| Crystal | Space group | Functional | Remark | Energy of formation [eV per atom] | experiment |
|---|---|---|---|---|---|
| HfSn3S8 | C2/m | PET-OMat-S+D3(BJ) (machine-learned potential) | - | -0.81 | - |
| Ni<sub>3</sub>PdSi<sub>4</sub> | Pm | GGA-PBE | - | -0.46 | - |
| InCu<sub>2</sub>Sb | P-6m2 | GGA-PBEsol | doubtful: it includes the strain energy of another functional's geometry | -0.02 | - |
| MoReS4 | Cm | optB86b-vdW | doubtful: it includes the strain energy of another functional's geometry | -0.75 | - |
| cubic yttrium oxide | - | GGA-PBE | - | -3.60 | formation enthalpy = -455.4 kcal/mol, or -3.95 eV/atom (cubic, 298 K) |
| Zn<sub>3</sub>CdS<sub>2</sub>SeTe | Cm | LDA | doubtful: it includes the strain energy of another functional's geometry | -0.60 | - |
| IrPtO<sub>4</sub> | P-42<sub>1</sub>m | SevenNet-0 (machine-learned potential) | - | -0.64 | - |
| LaSO | Cmce | BLYP+D3(BJ) | doubtful: it includes the strain energy of another functional's geometry | -3.07 | - |